DFT results

When CaY2Al (space group Immm, orthorhombic) is calculated with r2SCAN, the reflectance (450 nm) is 55 %, the reflectance (550 nm) is 48 %, the reflectance (633 nm) is 50 % and the reflectance (650 nm) is 50 %.
When PdBiSb (space group F-43m, cubic) is calculated with r²SCAN+rVV10, the reflectance (450 nm) is 69 %, the reflectance (550 nm) is 65 %, the reflectance (633 nm) is 58 % and the reflectance (650 nm) is 61 %.
When Ag4Al7 (space group Cm) is calculated with r2SCAN, the reflectance (450 nm) is 77 %, the reflectance (550 nm) is 76 %, the reflectance (633 nm) is 78 % and the reflectance (650 nm) is 79 %.
When La5PdSe4 (space group I4/mmm, tetragonal) is calculated with r²SCAN+rVV10, the reflectance (450 nm) is 23 %, the reflectance (550 nm) is 27 %, the reflectance (633 nm) is 24 % and the reflectance (650 nm) is 26 %.
When Sc3HfTi2N6 (space group C2/m, monoclinic) is calculated with r2SCAN, the reflectance (450 nm) is 17 %, the reflectance (550 nm) is 14 %, the reflectance (633 nm) is 44 % and the reflectance (650 nm) is 53 %.
We ran r2SCAN on Ca2Mg2Cu (space group Cmc21, orthorhombic) and found that its reflectance (450 nm) is 68 %, its reflectance (550 nm) is 78 %, its reflectance (633 nm) is 77 % and its reflectance (650 nm) is 77 %.
We ran r2SCAN on Y2PdAl3 (space group P63/mmc, hexagonal) and found that its reflectance (450 nm) is 46 %, its reflectance (550 nm) is 54 %, its reflectance (633 nm) is 54 % and its reflectance (650 nm) is 54 %.
We ran r2SCAN on HfMnPt6 (space group P4/mmm, tetragonal) and found that its reflectance (450 nm) is 59 %, its reflectance (550 nm) is 60 %, its reflectance (633 nm) is 57 % and its reflectance (650 nm) is 57 %.
We ran r2SCAN on LaMgIrGe2 (space group I-4m2, tetragonal) and found that its reflectance (450 nm) is 47 %, its reflectance (550 nm) is 47 %, its reflectance (633 nm) is 49 % and its reflectance (650 nm) is 48 %.
When Pd6AuZn2 (space group P42/mnm, tetragonal) is calculated with r2SCAN, the reflectance (450 nm) is 56 %, the reflectance (550 nm) is 59 %, the reflectance (633 nm) is 62 % and the reflectance (650 nm) is 63 %.
We ran r2SCAN on Y3Ni3Cu (space group Cmcm, orthorhombic) and found that its reflectance (450 nm) is 57 %, its reflectance (550 nm) is 55 %, its reflectance (633 nm) is 55 % and its reflectance (650 nm) is 55 %.
We ran r2SCAN on Mg3Ag4Al2 (space group C2/m, monoclinic) and found that its reflectance (450 nm) is 76 %, its reflectance (550 nm) is 73 %, its reflectance (633 nm) is 71 % and its reflectance (650 nm) is 70 %.
When Ag9Zn2In (space group P4/mmm, tetragonal) is calculated with r2SCAN, the reflectance (450 nm) is 78 %, the reflectance (550 nm) is 84 %, the reflectance (633 nm) is 84 % and the reflectance (650 nm) is 83 %.
When PdAl4Si (space group I41/amd, tetragonal) is calculated with r2SCAN, the reflectance (450 nm) is 67 %, the reflectance (550 nm) is 62 %, the reflectance (633 nm) is 59 % and the reflectance (650 nm) is 59 %.
When La3MgPd2 (space group P4/mmm, tetragonal) is calculated with r2SCAN, the reflectance (450 nm) is 48 %, the reflectance (550 nm) is 49 %, the reflectance (633 nm) is 49 % and the reflectance (650 nm) is 49 %.
When La2IrTe (space group R3m, rhombohedral) is calculated with r²SCAN+rVV10, the reflectance (450 nm) is 44 %, the reflectance (550 nm) is 39 %, the reflectance (633 nm) is 40 % and the reflectance (650 nm) is 40 %.
We ran r2SCAN on Li3Pd3Al2 (space group R3m) and found that its reflectance (450 nm) is 60 %, its reflectance (550 nm) is 70 %, its reflectance (633 nm) is 81 % and its reflectance (650 nm) is 82 %.
We ran r2SCAN on CuAu (space group C2/m, monoclinic) and found that its reflectance (450 nm) is 54 %, its reflectance (550 nm) is 63 %, its reflectance (633 nm) is 69 % and its reflectance (650 nm) is 70 %.
We ran r2SCAN on MgPd6Cu5 (space group Cmmm) and found that its reflectance (450 nm) is 56 %, its reflectance (550 nm) is 61 %, its reflectance (633 nm) is 63 % and its reflectance (650 nm) is 64 %.
We ran r2SCAN on Au6ZnGa2 (space group C2/m, monoclinic) and found that its reflectance (450 nm) is 71 %, its reflectance (550 nm) is 77 %, its reflectance (633 nm) is 80 % and its reflectance (650 nm) is 80 %.
When Sr2Pd2Al (space group C2/c, monoclinic) is calculated with r2SCAN, the reflectance (450 nm) is 49 %, the reflectance (550 nm) is 63 %, the reflectance (633 nm) is 65 % and the reflectance (650 nm) is 65 %.
When Mg2ZnAl9 (space group P4/mmm, tetragonal) is calculated with r2SCAN, the reflectance (450 nm) is 89 %, the reflectance (550 nm) is 88 %, the reflectance (633 nm) is 85 % and the reflectance (650 nm) is 83 %.
When SrNiRhP2 (space group I-4m2) is calculated with r2SCAN, the reflectance (450 nm) is 34 %, the reflectance (550 nm) is 36 %, the reflectance (633 nm) is 46 % and the reflectance (650 nm) is 50 %.
We ran r2SCAN on Mg4Ag3Ga2 (space group C2/m, monoclinic) and found that its reflectance (450 nm) is 76 %, its reflectance (550 nm) is 75 %, its reflectance (633 nm) is 76 % and its reflectance (650 nm) is 76 %.
We ran r²SCAN+rVV10 on V2S (space group P4/nmm) and found that its reflectance (450 nm) is 48 %, its reflectance (550 nm) is 49 %, its reflectance (633 nm) is 50 % and its reflectance (650 nm) is 50 %.
When Sr2TiIrO6 (space group Fm-3m, cubic) is calculated with r2SCAN, the reflectance (450 nm) is 27 %, the reflectance (550 nm) is 28 %, the reflectance (633 nm) is 19 % and the reflectance (650 nm) is 18 %.
When NiTiSnSe3 (space group P21/m, monoclinic) is calculated with r²SCAN+rVV10, the reflectance (450 nm) is 41 %, the reflectance (550 nm) is 41 %, the reflectance (633 nm) is 40 % and the reflectance (650 nm) is 40 %.
We ran r2SCAN on Hf4IrCu (space group P4/mmm, tetragonal) and found that its reflectance (450 nm) is 50 %, its reflectance (550 nm) is 51 %, its reflectance (633 nm) is 51 % and its reflectance (650 nm) is 51 %.
When LaPt2CuZn (space group I-4m2, tetragonal) is calculated with r2SCAN, the reflectance (450 nm) is 48 %, the reflectance (550 nm) is 45 %, the reflectance (633 nm) is 48 % and the reflectance (650 nm) is 50 %.
When In2MoTeO8 (space group Cmmm, orthorhombic) is calculated with r2SCAN, the reflectance (450 nm) is 14 %, the reflectance (550 nm) is 21 %, the reflectance (633 nm) is 31 % and the reflectance (650 nm) is 32 %.
We ran r2SCAN on LaMgIrSi2 (space group I-4m2, tetragonal) and found that its reflectance (450 nm) is 42 %, its reflectance (550 nm) is 48 %, its reflectance (633 nm) is 46 % and its reflectance (650 nm) is 45 %.
We ran r2SCAN on TaCo4Al3 (space group I4/mmm, tetragonal) and found that its reflectance (450 nm) is 47 %, its reflectance (550 nm) is 44 %, its reflectance (633 nm) is 46 % and its reflectance (650 nm) is 46 %.